Task: estimate the PET-OMAD-S+D3(BJ) (machine-learned potential) result for CsSrBiBr6 (P312) (remark: doubtful: it relaxed to a cell whose proportions differ from the given one's by over 8%).
Answer: shear modulus (Hill average) 2.90 GPa, Young's modulus (Hill average) 8.14 GPa, elastic constant C11 22.93 GPa, elastic constant C12 16.67 GPa, elastic constant C13 9.92 GPa and elastic constant C33 13.76 GPa

Q: What does MACE-MPA-0 (machine-learned potential) give for ZrSi₂O₆ (C2/c)?
A: The shear modulus (Hill average) is 51.13 GPa, the Young's modulus (Hill average) is 128.7 GPa, the Poisson's ratio (Hill average) is 0.258, the longitudinal speed of sound in a polycrystal is 6.822 km/s, the transverse speed of sound in a polycrystal is 3.895 km/s and the elastic Debye temperature is 543.5 K.

Q: What does PET-OMat-S (machine-learned potential) give for CoPdPt3Ni4 (Fmm2)?
A: The shear modulus (Hill average) is 75.10 GPa, the Young's modulus (Hill average) is 199.4 GPa, the highest zone-centre vibration of the computed cell is 222.9 cm⁻¹, the energy of mixing from CoPt4Ni4 and CoPd4Ni4 in the I4/mmm structure is -3.869 meV/atom, the Poisson's ratio (Hill average) is 0.328 and the longitudinal speed of sound in a polycrystal is 4.599 km/s.

Task: estimate the PET-OMat-S (machine-learned potential) result for Sr₄Cu₂Al₃ (C2/m).
Answer: shear modulus (Hill average) 14.07 GPa, Young's modulus (Hill average) 35.96 GPa, Poisson's ratio (Hill average) 0.279, longitudinal speed of sound in a polycrystal 3.549 km/s, transverse speed of sound in a polycrystal 1.966 km/s and elastic Debye temperature 213.9 K

Task: estimate the PET-OMat-S (machine-learned potential) result for Ta₈Co (I4/mmm).
Answer: shear modulus (Hill average) 48.87 GPa, Young's modulus (Hill average) 135.1 GPa, elastic constant C11 262.8 GPa, elastic constant C12 152.7 GPa, elastic constant C13 160.2 GPa and elastic constant C33 257.1 GPa

Task: estimate the PET-OMAD-S (machine-learned potential) result for W₅RuPt₄ (P4/mmm).
Answer: shear modulus (Hill average) 146.6 GPa, Young's modulus (Hill average) 379.1 GPa, elastic constant C11 573.5 GPa, elastic constant C12 128.1 GPa, elastic constant C13 215.5 GPa and elastic constant C33 483.0 GPa

Task: estimate the SevenNet-0 (machine-learned potential) result for Sn4Ge3Si3 (Imm2).
Answer: shear modulus (Hill average) 14.33 GPa, Young's modulus (Hill average) 39.26 GPa, Poisson's ratio (Hill average) 0.370 and Vickers hardness (empirical estimate) 2.164 GPa

Q: What does SevenNet-l3i5 (machine-learned potential) give for Ti₅Co (P6₃/mmc)?
A: The shear modulus (Hill average) is 26.82 GPa, the Young's modulus (Hill average) is 74.67 GPa, the elastic constant C11 is 153.1 GPa, the elastic constant C12 is 84.71 GPa, the elastic constant C13 is 98.49 GPa and the elastic constant C33 is 174.6 GPa.

Task: estimate the PET-OMAD-S (machine-learned potential) result for La2Ir6Zn (P-3m1).
Answer: shear modulus (Hill average) 18.59 GPa, Young's modulus (Hill average) 53.48 GPa, elastic constant C11 205.0 GPa, elastic constant C12 116.3 GPa, elastic constant C13 111.5 GPa and elastic constant C33 207.4 GPa

Q: What does SevenNet-l3i5 (machine-learned potential) give for BaLa₃Sr₄Zn₂ (Amm2)?
A: The shear modulus (Hill average) is 10.46 GPa, the Young's modulus (Hill average) is 26.44 GPa, the highest zone-centre vibration of the computed cell is 119.7 cm⁻¹, the energy of mixing from Ba2Sr2Zn and La2Sr2Zn in the I4/mmm structure is 12.78 meV/atom, the Poisson's ratio (Hill average) is 0.263 and the longitudinal speed of sound in a polycrystal is 2.793 km/s.

Q: What does PET-OMat-S (machine-learned potential) give for Fe3Co2Si3 (Cmmm)?
A: The shear modulus (Hill average) is 73.29 GPa, the Young's modulus (Hill average) is 196.7 GPa, the highest zone-centre vibration of the computed cell is 389.9 cm⁻¹, the Poisson's ratio (Hill average) is 0.342, the longitudinal speed of sound in a polycrystal is 6.548 km/s and the transverse speed of sound in a polycrystal is 3.211 km/s.

Task: estimate the PET-OMAD-S (machine-learned potential) result for Ca₆Cu₆As₃PSb₂ (P-6).
Answer: shear modulus (Hill average) 46.54 GPa, Young's modulus (Hill average) 114.2 GPa, highest zone-centre vibration of the computed cell 299.3 cm⁻¹, energy of mixing from Ca3Cu3As2Sb and Ca3Cu3P2Sb in the P-62m structure -0.439 meV/atom, Poisson's ratio (Hill average) 0.227 and longitudinal speed of sound in a polycrystal 4.906 km/s

Task: estimate the PET-OMAD-S+D3(BJ) (machine-learned potential) result for Cs₄Sn₂BrCl₃I₄ (C2/m).
Answer: shear modulus (Hill average) 5.28 GPa, Young's modulus (Hill average) 14.42 GPa, highest zone-centre vibration of the computed cell 241.8 cm⁻¹, energy of mixing from Cs2SnCl2I2 and Cs2SnBr2I2 in the I4/mmm structure 0.816 meV/atom, Poisson's ratio (Hill average) 0.365 and longitudinal speed of sound in a polycrystal 2.378 km/s

Task: estimate the EAM (force field) result for Fe3CoPtNi5 (Pm).
Answer: shear modulus (Hill average) 59.27 GPa, Young's modulus (Hill average) 158.9 GPa, highest zone-centre vibration of the computed cell 306.5 cm⁻¹, energy of mixing from Fe3Pt2Ni5 and Fe3Co2Ni5 in the P2/m structure -4.053 meV/atom, Poisson's ratio (Hill average) 0.340 and longitudinal speed of sound in a polycrystal 4.823 km/s

Q: What does PET-OMat-S (machine-learned potential) give for Ru2NiCu5 (P3m1)?
A: The shear modulus (Hill average) is 69.55 GPa, the Young's modulus (Hill average) is 184.3 GPa, the elastic constant C11 is 293.6 GPa, the elastic constant C12 is 144.7 GPa, the elastic constant C13 is 105.2 GPa and the elastic constant C33 is 285.2 GPa.

Q: What does PET-OMAD-S (machine-learned potential) give for Y₂ZrZn₃ (P-3m1)?
A: The shear modulus (Hill average) is 30.30 GPa, the Young's modulus (Hill average) is 79.85 GPa, the elastic constant C11 is 130.1 GPa, the elastic constant C12 is 52.75 GPa, the elastic constant C13 is 38.01 GPa and the elastic constant C33 is 140.0 GPa.